DFT results

Formula & System & Functional & Remark & Result \\
\hline
amorphous In-Zn oxide (In:Zn = 1:2) & In atom (bonded to 5 O; 3.65 Å from the defect) at an O vacancy holding one H (charge -1; as H on metal; the missing O was bonded to 3 Zn; nearest metals Zn at 1.7 Å, Zn at 1.7 Å, Zn at 2.8 Å, Zn at 3.1 Å and In at 3.1 Å) & HSE06 on r2SCAN geometries & such values missed their lab check, which had only other elements; a learned potential made the glass; it may ionize in a larger cell; metals trap two of the electrons, and in HSE06 such forms are almost never as stable as charge +1; includes a lasting rearrangement of the glass; the sign means little, as η is near 1 & ¹¹⁵In nuclear quadrupole coupling constant (C_Q) -290 MHz \\
indium zinc oxide (amorphous, 5 In per 1 Zn) & In atom (bonded to 5 O; to 6 O without the defect; 2.51 Å from the defect) at an O vacancy holding two H (charge 0; as two H on metals; the missing O was bonded to 2 In and 1 Zn; nearest metals Zn at 2.0 Å, In at 2.2 Å, In at 2.5 Å, Zn at 2.7 Å and In at 3.5 Å) & LAK on r2SCAN geometries & such values missed their lab check, which had only other elements; a learned potential made the glass; includes a lasting rearrangement of the glass & ¹¹⁵In nuclear quadrupole coupling constant (C_Q) -263 MHz \\
indium gallium oxide (amorphous, 2 In per 1 Ga) & In atom (bonded to 5 O and 1 H; to 6 O without the defect; 2.06 Å from the defect) at an O vacancy holding one H (charge +1; as H on metal; the missing O was bonded to 2 In and 1 Ga; nearest metals Ga at 1.9 Å, In at 2.1 Å, In at 2.2 Å, In at 3.4 Å and In at 3.6 Å) & HSE06 on r2SCAN geometries & such values missed their lab check, which had only other elements; a learned potential made the glass & ¹¹⁵In nuclear quadrupole coupling constant (C_Q) -225 MHz \\
amorphous In2O3 & In atom (bonded to 5 O and 1 H; to 6 O without the defect; 1.95 Å from the defect) at an O vacancy holding one H (charge +1; as H on metal; the missing O was bonded to 3 In; nearest metals In at 2.1 Å, In at 2.2 Å, In at 2.3 Å, In at 3.1 Å and In at 3.2 Å) & HSE06 on r2SCAN geometries & such values missed their lab check, which had only other elements; a learned potential made the glass; the sign means little, as η is near 1 & ¹¹⁵In nuclear quadrupole coupling constant (C_Q) -96 MHz \\
indium gallium oxide (amorphous, 1 In per 1 Ga) & In atom (bonded to 6 O and 1 H; to 6 O without the defect; 2.02 Å from the defect) at an O vacancy with one H 3.2 Å away (charge -1; as H on metal; the missing O was bonded to 1 In and 2 Ga; the metals nearest to the vacant site are In at 1.7 Å, Ga at 1.7 Å, Ga at 2.2 Å, Ga at 2.6 Å and Ga at 3.5 Å) & r²SCAN & such values missed their lab check, which had only other elements; a learned potential made the glass; metals trap two of the electrons, and in HSE06 such forms are almost never as stable as charge +1; includes a lasting rearrangement of the glass & ¹¹⁵In nuclear quadrupole coupling constant (C_Q) -92 MHz; asymmetry η$_Q$ of the quadrupole coupling tensor 0.81 \\
amorphous In-Ga-Zn-O (In:Ga:Zn = 10:1:1) & In atom (bonded to 6 O; 3.69 Å from the defect) at an O vacancy with one H 3.1 Å away (charge -1; as H on metal; the missing O was bonded to 4 In; the metals nearest to the vacant site are In at 1.7 Å, In at 1.9 Å, In at 2.2 Å, In at 3.1 Å and In at 3.7 Å) & r²SCAN & such values missed their lab check, which had only other elements; a learned potential made the glass; it may ionize in a larger cell; metals trap two of the electrons, and in HSE06 such forms are almost never as stable as charge +1 & ¹¹⁵In nuclear quadrupole coupling constant (C_Q) 78 MHz; asymmetry η$_Q$ of the quadrupole coupling tensor 0.49 \\
amorphous In-Ga-Zn oxide (In:Ga:Zn = 3:1:1) & In atom (bonded to 5 O; 3.00 Å from the defect) at interstitial H (charge -1; as H on metal; nearest metals In at 1.8 Å, In at 2.3 Å, In at 2.7 Å, In at 3.0 Å and Ga at 3.2 Å) & r²SCAN & such values missed their lab check, which had only other elements; a learned potential made the glass; usually not the lowest form at this charge & ¹¹⁵In nuclear quadrupole coupling constant (C_Q) 106 MHz; asymmetry η$_Q$ of the quadrupole coupling tensor 0.82 \\
indium zinc oxide (amorphous, 2 In per 1 Zn) & In atom (bonded to 6 O; 2.49 Å from the defect) at an O vacancy holding one H (charge -1; as H on metal; the missing O was bonded to 3 In and 1 Zn; nearest metals In at 1.9 Å, In at 2.1 Å, In at 2.6 Å, Zn at 2.7 Å and In at 2.9 Å) & HSE06 on r2SCAN geometries & such values missed their lab check, which had only other elements; a learned potential made the glass; it may ionize in a larger cell; metals trap two of the electrons, and in HSE06 such forms are almost never as stable as charge +1 & ¹¹⁵In nuclear quadrupole coupling constant (C_Q) -210 MHz \\
amorphous In-Ga oxide (In:Ga = 1:2) & In atom (bonded to 6 O; 3.91 Å from the defect) at an O vacancy holding one H (charge +1; as H on metal; the missing O was bonded to 2 In and 1 Ga; nearest metals Ga at 1.9 Å, In at 2.7 Å, Ga at 3.0 Å, Ga at 3.2 Å and In at 3.2 Å) & HSE06 on r2SCAN geometries & such values missed their lab check, which had only other elements; a learned potential made the glass & ¹¹⁵In nuclear quadrupole coupling constant (C_Q) -194 MHz \\
indium gallium oxide (amorphous, 3 In per 1 Ga) & In atom (neighbours O at 2.11, 2.14, 2.20, 2.21 and 2.39 Å; H at 1.85 Å; nearest metal Ga at 3.23 Å; 1.85 Å from the defect) at an O vacancy holding two H (charge 0; as two H on metals; the missing O was bonded to 3 In and 1 Ga; nearest metals Ga at 2.1 Å, In at 2.2 Å, In at 2.2 Å, In at 2.3 Å and In at 3.6 Å) & LAK on r2SCAN geometries & such values missed their lab check, which had only other elements; a learned potential made the glass & ¹¹⁵In nuclear quadrupole coupling constant (C_Q) 197 MHz; asymmetry η$_Q$ of the quadrupole coupling tensor 0.78 \\
amorphous In-Ga-Zn-O (In:Ga:Zn = 2:3:1) & In atom (bonded to 6 O at 2.12 to 2.32 Å), quenched, defect-free, sample ID 5 & r2SCAN with semicore states & such values missed their lab check, which had only other elements; a learned potential made the glass & ¹¹⁵In nuclear quadrupole coupling constant (C_Q) 207 MHz \\
amorphous In-Ga-Zn-O (In:Ga:Zn = 3:2:1) & In atom (bonded to 4 O; 3.36 Å from the defect) at an O vacancy (charge 0; the missing O was bonded to 2 In, 1 Ga and 1 Zn; nearest metals In at 1.7 Å, Ga at 1.8 Å, Zn at 2.2 Å, In at 2.4 Å and In at 3.4 Å) & LAK on r2SCAN geometries & such values missed their lab check, which had only other elements; a learned potential made the glass; the sign means little, as η is near 1 & ¹¹⁵In nuclear quadrupole coupling constant (C_Q) -233 MHz \\
indium zinc oxide (amorphous, 1 In per 1 Zn) & In atom (bonded to 5 O; 2.77 Å from the defect) at an O vacancy (charge +2; the missing O was bonded to 4 In; nearest metals In at 2.3 Å, In at 2.5 Å, In at 2.7 Å, In at 2.8 Å and Zn at 3.1 Å) & HSE06 on r2SCAN geometries & such values missed their lab check, which had only other elements; a learned potential made the glass; includes a lasting rearrangement of the glass & ¹¹⁵In nuclear quadrupole coupling constant (C_Q) 275 MHz \\
amorphous In-Ga-Zn-O (In:Ga:Zn = 4:1:1) & In atom (bonded to 6 O; 3.23 Å from the defect) at an O vacancy holding one H (charge +1; as H on metal; the missing O was bonded to 3 In and 1 Zn; nearest metals In at 2.2 Å, In at 2.3 Å, Zn at 2.5 Å, In at 2.6 Å and Ga at 3.3 Å) & LAK on r2SCAN geometries & such values missed their lab check, which had only other elements; a learned potential made the glass & ¹¹⁵In nuclear quadrupole coupling constant (C_Q) 244 MHz \\